Simulation summary

Compound; Case; Functional; Remark; Shortest bond from adsorbate O to surface Ir [Å]; Shortest bond from adsorbate Mo to surface O [Å]; Shortest bond from adsorbate C to surface Ir [Å]; Shortest bond from adsorbate C to surface O [Å]; Largest change in Mo-C bond length on adsorption [Å]; Largest change in C-O bond length on adsorption [Å]
Mo(CO)6 on the 0.25 ML fcc-O (2×2) precovered Ir(111) surface; associative (non-dissociative) adsorption at 0.98 nm⁻²; r2SCAN+rVV10; "partly dissociated, with a bond stretched by over 18%; at best metastable, as a reacted form is lower in r2SCAN+rVV10; a bond of the surface opens"; 2.31; 2.20; 1.79; 1.27; 1.131; 0.071